Task: estimate the r2SCAN meta-GGA result for F at a Σ = 7 (321)[-111] symmetric tilt boundary in BCC Mo (one segregated atom for every 0.93 nm² of boundary) (remark: only its sign was checked against measurements).
Answer: Rice-Wang change in work of separation per solute atom, solute left in its as-cleaved position (negative if embrittling) -3.26 eV and W_sep(segregated) − W_sep(clean), as-cleaved solute position -0.56 J/m^2

Q: What does RPBE give for Al-for-Ni substitution at the (101) twin interface in MnP-type NiSi (one segregated atom for every 1.01 nm² of boundary) (remark: not checked against measurements; the fracture surfaces are metastable)?
A: The Rice-Wang change in work of separation per solute atom, solute at its most stable site on either fracture surface (negative if embrittling) is -0.50 eV.

Task: estimate the DFT (PBEsol) result for S substituting for Si at the Σ3 (112)[1-10] symmetric tilt grain boundary in fluorite CoSi2 (one solute atom per 1.04 nm²) (remark: not checked against measurements; the fracture surfaces are metastable).
Answer: Rice-Wang change in work of separation per solute atom, solute at its most stable site on either fracture surface (negative if embrittling) -1.44 eV

Task: estimate the RPBE result for Ti segregant at the Σ11 (113)[1-10] STGB in fcc Cu (one segregated atom for every 0.85 nm² of boundary) (remark: only its sign in r2SCAN was checked against measurements).
Answer: Rice-Wang change in work of separation per solute atom, solute left in its as-cleaved position (negative if embrittling) 0.76 eV

Task: estimate the DFT (PBEsol) result for S substituting for Sc at the Σ5 (210)[001] symmetric tilt grain boundary in L12 Al3Sc (one solute atom per 1.12 nm²) (remark: not checked against measurements; a lower, rearranged form isn't counted).
Answer: Rice-Wang change in work of separation per solute atom, solute at its most stable site on either fracture surface (negative if embrittling) -0.96 eV

Q: What does DFT (PBEsol) give for Al at the (10-11)[1-210] symmetric tilt grain boundary of hcp Ru (one segregated atom for every 0.66 nm² of boundary) (remark: only its sign in r2SCAN was checked against measurements)?
A: The Rice-Wang change in work of separation per solute atom, solute at its most stable site on either fracture surface (negative if embrittling) is -0.73 eV.

Q: What does RPBE give for interstitial H at the coincidence interface of tetragonal MoSi2(110) with TiN(001) (one solute atom per 1.06 nm², matched at 6:12 surface cells, rotated by 1.7°, TiN strained by 2.7% and -3.8%) (remark: the same calculation in r2SCAN missed its lab check; an idealized interface, with no sites tried inside the TiN)?
A: The change in Griffith work of interfacial separation per solute atom (Rice-Wang, negative if embrittling), solute on the MoSi2 fracture surface is -0.47 eV.

Task: estimate the DFT (PBEsol) result for interstitial O at the Σ5 (310)[001] symmetric tilt grain boundary in CsCl-type IrAl (one solute atom per 0.85 nm²) (remark: not checked against measurements).
Answer: Rice-Wang change in work of separation per solute atom, solute left in its as-cleaved position (negative if embrittling) -0.19 eV

Task: estimate the r2SCAN meta-GGA result for sulfur atom replacing aluminum at the Σ3 [1-10](111) symmetric tilt grain boundary in NiAl of CsCl type (one segregated atom for every 0.57 nm² of boundary) (remark: not checked against measurements).
Answer: Rice-Wang change in work of separation per solute atom, solute at its most stable site on either fracture surface (negative if embrittling) -2.36 eV, segregation-induced change in ideal work of fracture per unit area, solute at its most stable site on either fracture surface -0.67 J/m^2 and segregation energy at the free surface for the solute in its preferred site on either fracture surface, zero at a substitutional site in bulk NiAl (negative = segregates) -3.32 eV

Task: estimate the DFT (PBEsol) result for Zn at the Σ5 symmetric tilt grain boundary on the (310) plane with [001] tilt axis in fcc Rh (one segregated atom for every 0.91 nm² of boundary) (remark: only its sign in r2SCAN was checked against measurements).
Answer: Rice-Wang change in work of separation per solute atom, solute at its most stable site on either fracture surface (negative if embrittling) -0.88 eV

Task: estimate the DFT (PBEsol) result for Cl substituting for Ni at the metastable form of the coincidence interface of Si-terminated NiSi2(111) with N-terminated TiN(111) (solute coverage 1 atom per 0.88 nm², 7:12 coincidence cell, 10.9° rotation, TiN strained -2.8% and -2.8%) (remark: the same calculation in r2SCAN missed its lab check; an idealized interface, with no sites tried inside the TiN; the clean interface may be only metastable; the fracture surfaces are metastable; a lower, rearranged form isn't counted; the conductor would break within itself first).
Answer: change in Griffith work of interfacial separation per solute atom (Rice-Wang, negative if embrittling), solute on the NiSi2 fracture surface -0.67 eV

Q: What does r2SCAN meta-GGA give for silicon at the Σ5 (001) twist grain boundary in face-centered cubic iridium (one segregated atom for every 0.74 nm² of boundary) (remark: only its sign was checked against measurements)?
A: The Rice-Wang change in work of separation per solute atom, solute left in its as-cleaved position (negative if embrittling) is -0.58 eV and the W_sep(segregated) − W_sep(clean), as-cleaved solute position is -0.13 J/m^2.

Q: What does RPBE give for Ni substituting for Al at the Σ3 (111)[1-10] symmetric tilt grain boundary in CsCl-type RhAl (one solute atom per 0.61 nm²) (remark: not checked against measurements; the fracture surfaces are metastable)?
A: The Rice-Wang change in work of separation per solute atom, solute at its most stable site on either fracture surface (negative if embrittling) is 0.20 eV.

Q: What does r2SCAN meta-GGA give for S substituting for Si at the coincidence interface of Si-terminated CoSi2(111) with bcc Ta(110) (one solute atom per 1.22 nm², matched at 5:8 surface cells, rotated by 24.7°, Ta strained by 0.5% and -1.5%) (remark: this method missed its lab check; an idealized interface, with no sites tried inside the Ta; the conductor would break within itself first)?
A: The solute-induced change in the work of separation per solute atom in the Rice-Wang model, solute on the Ta side after fracture (negative = embrittling) is -2.19 eV and the change in work of separation per unit area (solute on the Ta fracture surface) is -0.29 J/m^2.

Q: What does RPBE give for cobalt at the coincidence-lattice interface of copper (111) with the titanium-terminated (111) face of TiN (solute coverage 1 atom per 0.66 nm², 4:3 coincidence cell, 30° rotation, TiN strained -2.4% and -2.4%) (remark: the same calculation in r2SCAN missed its lab check; an idealized interface, with no sites tried inside the TiN; the conductor would break within itself first)?
A: The solute-induced change in the work of separation per solute atom in the Rice-Wang model, solute on the Cu side after fracture (negative = embrittling) is 0.41 eV.

Task: estimate the r2SCAN meta-GGA result for Ru at the coincidence interface of Rh(111) with Ti-terminated TiN(111) (one solute atom per 1.00 nm², matched at 16:13 surface cells, rotated by 13.9°, TiN strained by -0.4% and -0.4%) (remark: this method missed its lab check; an idealized interface, with no sites tried inside the TiN; the conductor would break within itself first).
Answer: solute-induced change in the work of separation per solute atom in the Rice-Wang model, solute on the Rh side after fracture (negative = embrittling) -0.21 eV and change in work of separation per unit area (solute on the Rh fracture surface) -0.03 J/m^2

Task: estimate the DFT (PBEsol) result for C interstitial at the coincidence-site-lattice interface between Al3Sc(111) and N-terminated TaN(0001) with the WC structure (solute coverage 1 atom per 0.87 nm², 1:4 coincidence cell, 0° rotation, TaN strained -1.6% and -1.6%) (remark: the same calculation in r2SCAN missed its lab check; an idealized interface, with no sites tried inside the TaN; the conductor would break within itself first; the fracture surfaces are metastable).
Answer: change in Griffith work of interfacial separation per solute atom (Rice-Wang, negative if embrittling), solute on the TaN fracture surface -0.58 eV

Task: estimate the RPBE result for tungsten atom replacing ruthenium at the Σ3 [1-10](112) symmetric tilt grain boundary in RuAl of CsCl type (one segregated atom for every 0.87 nm² of boundary) (remark: not checked against measurements).
Answer: Rice-Wang change in work of separation per solute atom, solute at its most stable site on either fracture surface (negative if embrittling) -0.60 eV

Task: estimate the r2SCAN meta-GGA result for interstitial O at the coincidence interface of tetragonal WSi2(110) with N-terminated TiN(111) (one solute atom per 0.71 nm², matched at 4:9 surface cells, rotated by 0.2°, TiN strained by 1.2% and 0.4%) (remark: this method missed its lab check; an idealized interface, with no sites tried inside the TiN).
Answer: change in Griffith work of interfacial separation per solute atom (Rice-Wang, negative if embrittling), solute on the WSi2 fracture surface -1.71 eV and solute effect on work of separation, ΔW_sep per unit area, solute on the WSi2 cleavage surface -0.39 J/m^2

Task: estimate the DFT (PBEsol) result for N segregant at the Ta-terminated Rh(111)/WC-type TaN(0001) coincidence interface (solute coverage 1 atom per 1.00 nm², 16:13 coincidence cell, 13.9° rotation, TaN strained 1.5% and 1.5%) (remark: the same calculation in r2SCAN missed its lab check; an idealized interface, with no sites tried inside the TaN; the conductor would break within itself first).
Answer: solute-induced change in the work of separation per solute atom in the Rice-Wang model, solute on the Rh side after fracture (negative = embrittling) -0.12 eV

Q: What does DFT (PBEsol) give for Cl segregant at the Ta-terminated Cu(111)/WC-type TaN(0001) coincidence interface (solute coverage 1 atom per 0.66 nm², 4:3 coincidence cell, 30° rotation, TaN strained -0.6% and -0.6%) (remark: the same calculation in r2SCAN missed its lab check; an idealized interface, with no sites tried inside the TaN; the conductor would break within itself first)?
A: The change in Griffith work of interfacial separation per solute atom (Rice-Wang, negative if embrittling), solute on the TaN fracture surface is -4.71 eV.

Task: estimate the DFT (PBEsol) result for Cu at the coincidence interface of Mo(110) with N-terminated TiN(111) (one solute atom per 0.98 nm², matched at 14:13 surface cells, rotated by 0.8°, TiN strained by 0.2% and -2.7%) (remark: the same calculation in r2SCAN missed its lab check; an idealized interface, with no sites tried inside the TiN; the fracture surfaces are metastable).
Answer: change in Griffith work of interfacial separation per solute atom (Rice-Wang, negative if embrittling), solute on the TiN fracture surface -1.15 eV